We ran r2SCAN+rVV10 on the etch step (*O)SiF3 + Cl(g) → *O• + SiClF3(g) (Cl• breaking the last Si-O back bond, from the Si side; once the site has reacted with 1 HF) on amorphous SiO₂ surface with an F coverage of 4.1 nm⁻² (1.45 nm² cell, Si site starting with 1.56, 1.56 and 1.57 Å bonds to F and one 1.60 Å bond to O) (remark: this method missed its lab check on barriers; one patch of a glass that a learned potential made; one site of one small amorphous model; semilocal DFT tends to lower or remove radicals' barriers; the surface is metastable, as it has a lower form; without the halogen atom's spin-orbit coupling) and found that its TS energy relative to separated reactants is 0.80 eV.

When the reaction Se-Se + H2O → Se-OH + H-Se of one molecule with one Se-Se bond in As₂Se₃ glass (scissile homonuclear Se–Se bond of 2.36 Å, picked for low TS energy, attacked Se bound to 1 Se and 1 As, leaving Se bound to 1 Se and 1 As at an angle of 99° to the bond) is calculated with rev-vdW-DF2 on r2SCAN+rVV10 geometries (remark: barely checked against measurements; a learned potential made the glass; probably about 0.2 eV too low, to judge by coupled cluster on molecules; a higher saddle may lie on the way), the TS energy (relative to the isolated molecule and bare glass) is 1.11 eV and the E_a (from the molecule's lowest state next to the bond) is 1.28 eV.

We ran rev-vdW-DF2 on r2SCAN+rVV10 geometries on the reaction Si-O + HBr → Si-Br + H-O of one molecule with one Si-O bond in Si₄O₅N₂ glass (scissile bond of 1.62 Å chosen to give a low-energy transition structure, attacked Si center bearing 2 O and 2 N, departing O 2-fold coordinated by Si with a bond angle of 132°) (remark: barely checked against measurements; a learned potential made the glass; probably about 0.2 eV too low, to judge by coupled cluster on molecules; the attacked bond doesn't fully break) and found that its TS energy (relative to the isolated molecule and bare glass) is 0.53 eV and its E_a (from the molecule's lowest state next to the bond) is 0.87 eV.

We ran r2SCAN on r2SCAN+rVV10 geometries on the reaction Si-O + HCl → Si-Cl + H-O of one molecule with one Si-O bond in borophosphosilicate glass with three B and two P to 14 Si (modelled as Si28B6P4O75) (mean over 3 typical bonds) (remark: barely checked against measurements; the glass is a bond-switching model; probably about 0.2 eV too low, to judge by coupled cluster on molecules; at some sites the attacked bond doesn't fully break) and found that its TS energy (relative to the isolated molecule and bare glass) is 1.84 eV and its E_a (from the molecule's lowest state next to the bond) is 1.98 eV.

When the reaction Hf-O + H2 → Hf-H + H-O of one molecule with one Hf-O bond in amorphous Hf2Si2O5N2 (at one 2.11 Å bond picked for a low product, with the attacked Hf bonded to 4 O and 2 N, and the leaving O to 3 Hf at angles of 91° and 122° to the bond) is calculated with rev-vdW-DF2 on r2SCAN+rVV10 geometries (remark: barely checked against measurements; a learned potential made the glass; probably about 0.2 eV too low, to judge by coupled cluster on molecules; the search is unsure in glasses with a metal), the TS energy (relative to the isolated molecule and bare glass) is 1.43 eV and the E_a (from the molecule's lowest state next to the bond) is 0.52 eV.

We ran r2SCAN+rVV10 on the reaction S-S + H2O → S-OH + H-S of one molecule with one S-S bond in GeS₂ glass (at a representative 2.06 Å bond whose attacked S binds 1 S and 1 Ge and whose leaving S binds 1 S and 1 Ge at 102° to the bond) (remark: barely checked against measurements; a learned potential made the glass; probably about 0.2 eV too low, to judge by coupled cluster on molecules; the highest of 2 saddles) and found that its TS energy (relative to the isolated molecule and bare glass) is 2.59 eV and its E_a (from the molecule's lowest state next to the bond) is 2.94 eV.